Calculated properties

According to DFT-PBEsol, the point defect S_{O} (2-fold site) in PdHgRh₂O₆ (space group Cmmm) (1/18 substitution) has a substitution energy of 1.30 eV. According to r2SCAN+rVV10, the point defect Pd_{Fe} in L21 FeCo₂Ge (1/8 substitution) has a substitution energy of 1.12 eV. At the TM level, the point defect Ge_{Li} in lithium niobite (LiNbO₂) (1/8 substitution) (remark: doubtful: it includes the strain energy of another functional's geometry) shows a substitution energy of 6.57 eV. According to DFT-HSE06, the point defect Te_{Cu} (site 2 of 2) in enargite-type copper selenophosphate (1/12 substitution) (remark: doubtful: it includes the strain energy of another functional's geometry) has a substitution energy of 2.74 eV. At the optPBE-vdW level, the point defect Zr_{Hf} in Co₂HfSi₂ (space group I4/mmm) (1/5 substitution) (remark: doubtful: it includes the strain energy of another functional's geometry) shows a substitution energy of -0.30 eV. At the DFT-HSE06 level, the point defect Lu_{Pd} in delafossite PdCoO₂ (space group R3̄m) (1/7 substitution) shows a substitution energy of -3.77 eV. According to DFT-HSE06, a vanadium-on-Hf substitution in HfTi₃Al₂ (space group P3̄m1) (1/6 substitution) (remark: doubtful: it includes the strain energy of another functional's geometry) has a substitution energy of 0.38 eV. At the DFT-HSE06 level, the point defect P_{N} (3-fold site) in BaHf₃N₄ (space group P6₃/mmc) (1/24 substitution) (remark: doubtful: it includes the strain energy of another functional's geometry) shows a substitution energy of 1.96 eV. According to DFT-PBEsol, the point defect Te_{Po} in Sr₂MgPoO₆ (space group C2/m) (1/4 substitution) (remark: doubtful: the cell isn't fully relaxed) has a substitution energy of -2.30 eV. According to DFT-PBEsol, the point defect Cu_{Ni} in Ni₂InO₄ (space group I4₁/amd) (1/8 substitution) (remark: doubtful) has a substitution energy of 0.61 eV. According to DFT-HSE06, the point defect Ru_{Fe} in full-Heusler Co₂FeAl (1/8 substitution) (remark: doubtful: it includes the strain energy of another functional's geometry) has a substitution energy of 0.12 eV. According to PET-OMAD-S (machine-learned potential), the point defect K_{Sr} (3-fold site) in Sr₂Ag (space group C2/m) (1/24 substitution) has a substitution energy of 0.54 eV. At the DFT-PBEsol level, the point defect Mn_{Ni} (14-fold site) in ScNi₅Al₄ (space group P4/mmm) (1/20 substitution) shows a substitution energy of 0.96 eV. According to DFT-r2SCAN, the point defect P_{Cd} in ilmenite cadmium metastannate (1/8 substitution) has a substitution energy of 2.21 eV. According to DFT (LDA), B substituting for Zn in CdHg2ZnS4 (space group I-42m) (1 in 4) (remark: doubtful: it includes the strain energy of another functional's geometry) has a substitution energy of 1.88 eV. At the PET-OMat-S (machine-learned potential) level, the point defect Pb_{Sc} in BaSc₂O₄ (space group I4₁/amd) (1/8 substitution) shows a substitution energy of 6.44 eV. According to DFT-HSE06, the point defect Ta_{Se} in copper selenate (space group C2/c) (1/6 substitution) (remark: doubtful: it includes the strain energy of another functional's geometry) has a substitution energy of -4.52 eV. According to DFT-PBEsol, Y substituting for Pt in WPt2 (space group Immm) (1 in 18) has a substitution energy of 1.87 eV. According to HSE06+D3(BJ), the point defect N_{Se} (site 3 of 4) in 6R-tantalum diselenide (1/16 substitution) (remark: doubtful: it includes the strain energy of another functional's geometry) has a substitution energy of 1.21 eV. At the mBEEF level, the point defect Gd_{Hf} in hafnium disilicide (space group C2/c) (1/10 substitution) (remark: doubtful: it includes the strain energy of another functional's geometry) shows a substitution energy of 0.53 eV. According to DFT-PBEsol, In substituting for Ga (site 1 of 2) in Ga3AlP4 (space group C2221) (1 in 12) has a substitution energy of 0.51 eV. At the PET-OMat-S (machine-learned potential) level, the point defect C_{Ge} (next to 2 Ge and 2 Si) in Sn₃Ge₄Si₅ (space group Pm) (1/8 substitution) shows a substitution energy of 2.73 eV. According to AM05, the point defect Ga_{Hg} (9-fold site) in Ca₅Hg₃ (space group Fmmm) (1/12 substitution) (remark: doubtful: it includes the strain energy of another functional's geometry) has a substitution energy of 0.10 eV. According to DFT-r2SCAN, the point defect Sn_{Bi} in SrZnBiF (space group P4/nmm) (1/8 substitution) has a substitution energy of 0.20 eV. According to DFT-PBEsol, Al substituting for Ge (site 2 of 3) in SnGe6Si (space group I-4) (1 in 24) has a substitution energy of 0.35 eV. According to DFT-r2SCAN, Ge substituting for Ga (12-fold site) in SrCoGa5 (space group P4/mmm) (1 in 20) has a substitution energy of -0.01 eV. According to PET-OMat-S (machine-learned potential), the point defect Ru_{Mg} in magnesium acetylide (space group P4₂/mnm) (1/16 substitution) has a substitution energy of 2.43 eV. According to DFT-PBEsol, the point defect Hg_{Al} (site 1 of 3) in Y₂Au₃Al₄Sn (space group C222) (1/12 substitution) (remark: doubtful: it relaxed to a cell whose proportions differ from the given one's by over 8%) has a substitution energy of 1.22 eV. At the DFT-PBEsol level, the point defect Y_{La} in La₂Cu₂O₅ (space group Pbam) (1/8 substitution) shows a substitution energy of 0.12 eV. At the SevenNet-0 (machine-learned potential) level, Ga substituting for Pt in Sc4PtAu2Zn (space group R-3m) (1 in 4) shows a substitution energy of 1.32 eV. According to PET-OMat-S (machine-learned potential), the point defect Rh_{Sn} in rutile tin dioxide (1/16 substitution) has a substitution energy of 3.25 eV. According to DFT-HSE06, the point defect Ti_{Hf} in LaHf₂Pd₉ (space group P4/mmm) (1/4 substitution) has a substitution energy of 1.22 eV.